crystal, space group, theory, lattice constant a [Å], lattice constant c [Å], density [g/cm³], mean distance to the nearest neighbour [Å]
tetragonal RuPdCaGe2, I-4m2, DFT-PBEsol, 4.128, 10.47, 7.316, 2.599